Within r2SCAN meta-GGA, CoIr2 (space group P63/mmc) is found to have a shear modulus of elasticity of 164 GPa and an E-modulus of 418 GPa.

Within r2SCAN meta-GGA, PtGe2 (space group Fm-3m) is found to have a shear modulus of elasticity of 12 GPa and an E-modulus of 34 GPa.

Within r2SCAN meta-GGA, Ga3Cu12Rh (space group P4/mmm) is found to have a shear modulus of elasticity of 52 GPa and an E-modulus of 142 GPa.

V3CuN2 (space group P-6m2) was studied in r2SCAN meta-GGA, where its shear modulus of elasticity equals 76 GPa and its E-modulus equals 203 GPa.

ZnCo12Sc8Si3 (space group P-3m1) was studied in r2SCAN meta-GGA, where its shear modulus of elasticity equals 61 GPa and its E-modulus equals 159 GPa.

Within r²SCAN+rVV10, LaZnSbTe (space group P-3m1) is found to have a shear modulus of elasticity of 13 GPa and an E-modulus of 35 GPa.

Ge17Te2 (space group R-3m) was studied in r²SCAN+rVV10, where its shear modulus of elasticity equals 45 GPa and its E-modulus equals 110 GPa.

Within r²SCAN+rVV10, In3SbSe3 (space group P3m1) is found to have a shear modulus of elasticity of 14 GPa and an E-modulus of 37 GPa.

Al2Cu3Y (space group Cmmm) was studied in r2SCAN meta-GGA, where its shear modulus of elasticity equals 69 GPa and its E-modulus equals 172 GPa.

Within r²SCAN+rVV10, gallium(III) telluride (Ga2Te3) (space group Cc) is found to have a shear modulus of elasticity of 20 GPa and an E-modulus of 49 GPa.

palladium disulfide (PdS2) (space group Pbca) was studied in r²SCAN+rVV10, where its shear modulus of elasticity equals 24 GPa and its E-modulus equals 61 GPa.

Within r2SCAN meta-GGA, VTa4C5 (space group I4/m) is found to have a shear modulus of elasticity of 219 GPa and an E-modulus of 534 GPa.

Sn11AgPd11ScLa12 (space group Amm2) was studied in r2SCAN meta-GGA, where its shear modulus of elasticity equals 37 GPa and its E-modulus equals 96 GPa.

Nb12TaTlO33 (space group Pmmm) was studied in r2SCAN meta-GGA, where its shear modulus of elasticity equals 35 GPa and its E-modulus equals 91 GPa.

VFe2Si (space group Fm-3m) was studied in r2SCAN meta-GGA, where its shear modulus of elasticity equals 132 GPa and its E-modulus equals 326 GPa.

tetragonal diplatinum silicide was studied in r2SCAN meta-GGA, where its shear modulus of elasticity equals 76 GPa and its E-modulus equals 205 GPa.

Within r2SCAN meta-GGA, ThSc8Ge2S8 (space group P2/m) is found to have a shear modulus of elasticity of 54 GPa and an E-modulus of 134 GPa.

Within r2SCAN meta-GGA, Pd3Hg (space group I4/mmm) is found to have a shear modulus of elasticity of 41 GPa and an E-modulus of 113 GPa.

BiScNa (space group I4/mmm) was studied in r²SCAN+rVV10, where its shear modulus of elasticity equals 16 GPa and its E-modulus equals 41 GPa.

PrFrF4 (space group Pnma) was studied in r²SCAN+rVV10, where its shear modulus of elasticity equals 27 GPa and its E-modulus equals 70 GPa.

Within GGA-PBEsol, fluorite-type CoSi2 (space group Fm-3m) is found to have a shear modulus of elasticity of 75 GPa and an E-modulus of 199 GPa. When it is measured, the Young's modulus is 160 GPa.

Within r2SCAN meta-GGA, Na12Mg2In8Ge2Se5S19 (space group Pm) is found to have a shear modulus of elasticity of 32 GPa and an E-modulus of 79 GPa.

CuGe12Si16P3 (space group P1) was studied in r²SCAN+rVV10, where its shear modulus of elasticity equals 62 GPa and its E-modulus equals 150 GPa.

Ca3Ag6As4S12 (space group R3) was studied in r2SCAN meta-GGA, where its shear modulus of elasticity equals 9 GPa and its E-modulus equals 24 GPa.

Within r2SCAN meta-GGA, Mo4BaN6 (space group Pmm2) is found to have a shear modulus of elasticity of 73 GPa and an E-modulus of 195 GPa.

Zr4Hf4ThCsN10 (space group P-3m1) was studied in r2SCAN meta-GGA, where its shear modulus of elasticity equals 115 GPa and its E-modulus equals 289 GPa.

Within r2SCAN meta-GGA, GaCaLiAsS (space group R-3m) is found to have a shear modulus of elasticity of 42 GPa and an E-modulus of 100 GPa.

CrTa48Si15 (space group P1) was studied in r2SCAN meta-GGA, where its shear modulus of elasticity equals 81 GPa and its E-modulus equals 215 GPa.

Within r2SCAN meta-GGA, TaHfCN (space group P63mc) is found to have a shear modulus of elasticity of 213 GPa and an E-modulus of 517 GPa.

Within r²SCAN+rVV10, CaPbCdF6 (space group P-3m1) is found to have a shear modulus of elasticity of 30 GPa and an E-modulus of 82 GPa.

Within r2SCAN meta-GGA, Al7Ni2Mn7 (space group Pmm2) is found to have a shear modulus of elasticity of 55 GPa and an E-modulus of 139 GPa.

Within r²SCAN+rVV10, Bi3Sr3Ba4KTe3 (space group R3) is found to have a shear modulus of elasticity of 18 GPa and an E-modulus of 46 GPa.